DFT results

Within r2SCAN on HSE06 geometries, Au on Si's site next to interstitial vanadium (V, which isn't a vacancy) in diamond cubic Si (space group Fd-3m) (charge +2, spin 1, about C2v symmetry, nucleus: V with 9 Si at 2.45 to 2.77 Å and 1 Au at 2.75 Å, part of the defect and with the most spin) (remark: not checked against measurements) is found to have a ⁵¹V nuclear quadrupole coupling constant (NQCC) of 3.32 MHz.
the elementary step CH3CH(CH3)NCHCHNC(CH3)CH3* + O* → CH3CH(CH3)NCHCNC(CH3)CH3* + OH* on Ni(111) was studied in RPBE//rev-vdW-DF2 (remark: not checked against measurements), where its energy of reaction with all species adsorbed separately equals -0.03 eV.
Within HSE06, Ti on Ga's site in β-Ga2O3 (space group C2/m) (charge 0, spin 1/2, on the Ga site with 6 O at a mean 2.00 Å, about Cs symmetry, nucleus: Ga with 6 O at 1.93 to 2.07 Å, 3.07 Å from the atom with the most spin, mean of 2 alike) (remark: the isotropic part lacks core polarization) is found to have a Fermi contact term for ⁶⁹Ga of 124 MHz and a dipolar hyperfine coupling T(⁶⁹Ga) (A∥ = A_iso + 2T) of 1.33 MHz.
the reaction Ir(EtCp)(CO)2* → Ir(EtCp)(CO)* + CO* on Ir(111) precovered with 5.6 NH per nm² (surface cell area 1.61 nm²) was studied in rev-vdW-DF2 (remark: this method missed its lab check on clean surfaces' barriers; the layer has a lower arrangement that the search missed; the barrier may be too high, as the path starts above the reactants' lowest state; the layer rearranges into a higher form than its reference, and a lower one may exist; the search may have missed a lower arrangement of the layer; it binds differently on the clean surface), where its TS energy shift, covered minus clean surface, gas-referenced equals 1.84 eV.